pair of neutral Na and I atoms in vacuum, lowest-lying state found, unrestricted orbitals; scalar-relativistic r2SCAN; net number of unpaired spins (0.5 Å apart) 2; net number of unpaired spins (0.6 Å apart) 0.00; net number of unpaired spins (0.7 Å apart) 0.00; net number of unpaired spins (0.8 Å apart) 0.00; net number of unpaired spins (0.9 Å apart) 0.00; net number of unpaired spins (1 Å apart) 0.00
ZnO, pair made of a Si-on-Zn substitution and the Zn vacancy, charge +2, spin 1, about Cs symmetry, nucleus: O with 3 Zn at 2.00 to 2.01 Å, with the most spin, mean of 2 alike; hybrid DFT (HSE06); isotropic ¹⁷O hyperfine coupling a -26.9 MHz; axial ¹⁷O hyperfine coupling b (A∥ = a + 2b) -62.9 MHz; quadrupole coupling eQVzz/h of ¹⁷O -13.4 MHz; field-gradient asymmetry η 0.01; net spin on the atom (in its Voronoi cell) 0.862 electrons; net s spin on the atom (in its PAW sphere) 0.013 electrons
the gas-phase dissociative ionization e⁻ + Si(NMe2)3 → Si(NMe2)2 + NMe2⁺ + 2 e⁻; PBE0-D3(BJ)//ωB97X-D3(BJ) (remark: not checked against measurements; a ground state's spin is unsure; the ion is taken intact, though it has a lower isomer); thermochemical threshold energy at 0 K 10.73 eV
GaN, Li-on-Ga substitution, spin state with total moment 3 μB for defect charge +1 and 2 μB for defect charge 0; HISS + one-dimensional multiphonon theory with HSE06 coupling (remark: the same atoms are lower as another defect; the spin is unsure; from an extrapolated curve; such values missed their lab check badly, and real capture can be far faster); direct multiphonon capture cross-section at 300 K (hole capture at charge 0) 9.1e-15 cm²
amorphous InGaZnO4, Ga atom (bonded to 4 O; 3.71 Å from the defect) at interstitial H (charge +1; as a hydroxyl; nearest metals In at 2.5 Å, In at 2.7 Å, In at 2.7 Å, Ga at 2.7 Å and Ga at 2.8 Å); LAK on r2SCAN geometries (remark: such values missed their lab check; a learned potential made the glass); quadrupole coupling C_Q of ⁷¹Ga 17.0 MHz
polar orthorhombic (Pca2_1) ZrO<sub>2</sub>, La on 3.12% of cation sites, Al on 3.12% of cation sites, compensating O vacancies on 1.56% of O sites, no applied stress, one SQS realization with cell contents Zr<sub>30</sub>LaAlO<sub>63</sub>; HSE06 on r2SCAN+rVV10 geometries (remark: not checked against measurements); calculated band gap (counting any defect levels) 5.0 eV
α-quartz SiO<sub>2</sub>, Mg-on-Si substitution, spin state with total moment 1 μB for defect charge -1 and 0 μB for defect charge -2; HISS (remark: such values missed their lab check); relaxation energy (charge -1, from the geometry of charge -2) 1.32 eV; Huang Rhys factor (charge -1, from the geometry of charge -2) 29; effective phonon energy (charge -1, along the -1/-2 configuration coordinate) 38 meV; relaxation energy (charge -2, from the geometry of charge -1) 1.68 eV; Huang Rhys factor (charge -2, from the geometry of charge -1) 32; effective phonon energy (charge -2, along the -1/-2 configuration coordinate) 46 meV
a-Si<sub>3</sub>N<sub>4</sub> with 4.3 NH<sub>2</sub>/nm² and 4.3 NH/nm², reaction N-H* + HfCpCl3 → N-Hf(C5H5)Cl2* + HCl (HfCpCl3 = trichloro(cyclopentadienyl)hafnium), surface cell area 1.16 nm²; ωB97M-V//r2SCAN+rVV10 (remark: r2SCAN+rVV10 missed its lab check on barriers; its edge-sharing tetrahedra may be unusually reactive; one patch of a glass that a learned potential made; the slab has a lower form); activation barrier (from the adsorbed state) 0.93 eV; transition-state energy (relative to the separated reactants) -0.72 eV; largest barrier from a minimum on the path itself 1.05 eV